Calculated properties

1. ZrCuSiAs in P4/nmm, Hf substituting for Zr, 1 in 8: PBEsol cell length a 3.638 Å, unit-cell edge length c 9.497 Å, average bond length at the dopant site (8 nearest neighbors) 2.756 Å, relative variation of the volume per atom -0.199 %
2. YScN2 in P4/mmm: r2SCAN+rVV10 (remark: doubtful: it includes the strain energy of another functional's geometry) ΔHf -2.1 eV atom⁻¹
3. silver subfluoride (Ag2F) in P-3m1, No. 164, (11-20) face, thickness t = 7.6 Å: PBE E_vac − EF 4.4 eV
4. ZnSnO3 (zinc metastannate) in C2/m, No. 12: PBE minimum interatomic distance 1.908 Å
5. MoW2TaS8 in P-6m2, No. 187: GFN1-xTB (tight binding) N(E) within ~0.4 eV of EF 0.237 states/eV per atom
6. Sn4PbSe5(100) slab in I4/mmm, No. 139, thickness t = 4.2 Å: PET-OMat-S (machine-learned potential) surface formation energy 0.1 J/m2
7. Ge2BiSbTe2Se3 in Cm, No. 8: SevenNet-0 (machine-learned potential) Γ-point frequency of the computational cell's topmost phonon branch 168.7 cm^-1
8. Zr2Hf3N5 in C2/m, No. 12, Hf-site Ti (site 2 of 2), 1 in every 9 substituted: PBEsol cell length a 5.509 Å, b-axis length 3.187 Å, unit-cell edge length c 13.16 Å, average bond length at the dopant site (6 nearest neighbors) 2.212 Å, relative variation of the volume per atom -1.040 %